Calculated properties

We ran LAK on r²SCAN geometries on an O atom (bonded to 3 Ga at 1.82 to 2.20 Å) in amorphous Ga-Zn-O with Ga:Zn = 2:1 (defect-free, melt-quenched sample 2) (remark: such values missed their lab check; a learned potential made the glass; the sign means little, as η is near 1) and found that its ¹⁷O NMR quadrupolar coupling parameter C_Q is -4.46 MHz.

We ran r²SCAN-D4/SMD//B3LYP-D4 on the aqueous cleavage of the Si-O bond of Si(OH)2(O⁻)-OSiH3 (a cluster model of SiO2 in an alkali) by F⁻ (1 M etchant, 3 more waters treated explicitly, associative channel) (remark: this method missed its lab check; continuum solvation is poor at so high a charge) and found that its Gibbs free energy barrier at 25 °C (largest rise from the reactants or any preceding minimum) is 50.2 kJ/mol and its decadic logarithm of the Eyring–Polanyi rate per bond in s⁻¹ at 25 °C with etchant at 1 mol dm⁻³ is 4.0.

When a surface Mo atom (bonded to H and 10 Mo, and to C of the adsorbate; level with the adsorbate-free surface's top heavy atom) beside intact adsorbed C2H4 on adsorbate-free Mo(110) (surface coverage 0.89 nm⁻²) is calculated with RPBE ΔSCF on r²SCAN+rVV10 geometries (remark: at best metastable, as a reacted form is lower), the E$_B$(Mo 3d5/2) (E$_F$ = 0, calibrated to one experimental line) is 227.71 eV and the Mo 3d5/2 chemical shift referenced to the substrate's own Mo 3d5/2 line is -0.19 eV.

When NiAl (CsCl prototype), Σ5 (210)[001] symmetric tilt GB, P on Ni site (one solute per 0.73 nm² of boundary area) is calculated with RPBE (remark: not checked against measurements), the E$_{seg}$,min (from a substitutional site in bulk NiAl, negative if bound) is -1.26 eV.

When the etch step (*Si)2(*SiF)SiF → (*Si)2SiF2 + *Si (F moving from its neighbour; once the site has reacted with 1 F2) on adsorbate-free Si(100)-p(2×2), buckled dimers (cell area 1.18 nm²) is calculated with RPBE//r²SCAN+rVV10 (remark: not checked against measurements), the reaction energy is 1.54 eV.

We ran HSE06 on r²SCAN geometries on Ni$_\text{i}$ migration in TaN (tantalum nitride) (space group P$\bar{6}$m2, #187) (remark: not checked against measurements; a hybrid on so coarse a k-mesh is unreliable in a metal) and found that its barrier to migration parallel to the (001) plane is 4.43 eV.

We ran rev-vdW-DF2 on the reaction RhCp(CO)2(g) + SiHCl3(g) + 3/2 H2(g) → RhSi(s) + CpH(g) + 2 CO(g) + 3 HCl(g) (remark: this method missed its lab check, putting depositions too far uphill) and found that its electronic energy of reaction is 1.97 eV, its reaction free energy ΔG(T = 200 °C, p$_i$ = 1 bar for each gas) is 0.22 eV, its reaction free energy ΔG(T = 300 °C, p$_i$ = 1 bar for each gas) is -0.13 eV and its reaction free energy ΔG(T = 400 °C, p$_i$ = 1 bar for each gas) is -0.48 eV.

When the reaction Si-N + NH3 → Si-NH2 + H-N of one molecule with one Si-N bond in amorphous SiBCN with 8% H (modelled as Si28B24N54C8H10) (mean over 3 typical bonds) is calculated with r²SCAN on r²SCAN+rVV10 geometries (remark: barely checked against measurements; the glass is a bond-switching model; this glass's gap and easiest reactions may be those of defects; probably about 0.2 eV too low, to judge by coupled cluster on molecules; many such bonds gave no path; at some sites the attacked bond doesn't fully break), the saddle-point energy (isolated molecule + pristine glass taken as zero) is 3.80 eV and the activation energy relative to the molecule's lowest-energy state next to the bond is 2.70 eV.